HSE predicts that Ti4BN3 in Pm-3m (remark: without LO-TO splitting) has a highest optical phonon frequency at Γ of 687 1/cm. HSE gives La2P in Pnnm (remark: without LO-TO splitting) a highest optical phonon frequency at Γ of 271 1/cm. r²SCAN gives Mg3STe2 in P-3m1 (remark: without LO-TO splitting) a highest optical phonon frequency at Γ of 307 1/cm. GGA-PBEsol predicts that Al4NP2As in Pmm2 (-1% uniaxial strain along [001]) (remark: without LO-TO splitting) has a highest optical phonon frequency at Γ of 512 1/cm. HSE gives MgIrAgIn in F-43m (remark: without LO-TO splitting) a highest optical phonon frequency at Γ of 251 1/cm. GGA-PBEsol gives CaCo2Si2 in I4/mmm (ε_[110] = +1%, uniaxial) (remark: without LO-TO splitting) a highest optical phonon frequency at Γ of 399 1/cm. vdW-DF3-opt2 predicts that CaS3Sn2 in I4/mmm (remark: without LO-TO splitting) has a highest optical phonon frequency at Γ of 220 1/cm. GGA-PBEsol predicts that Cu2Ni2Sn in I4mm (remark: without LO-TO splitting) has a highest optical phonon frequency at Γ of 234 1/cm. PET-MAD-S 1.6 (machine-learned potential) predicts that RuPSe in P21/c (at 6 GPa) (remark: without LO-TO splitting) has a highest optical phonon frequency at Γ of 388 1/cm. HSE predicts that CuInO6Si2 in R32 (remark: without LO-TO splitting) has a highest optical phonon frequency at Γ of 854 1/cm. r²SCAN predicts that Cs2AlH5 in P4/mmm (remark: without LO-TO splitting) has a highest optical phonon frequency at Γ of 1510 1/cm. rev-vdW-DF2 gives AuPd2V in P4/mmm (ε_[100] = +1.5%, uniaxial) (remark: without LO-TO splitting) a highest optical phonon frequency at Γ of 264 1/cm.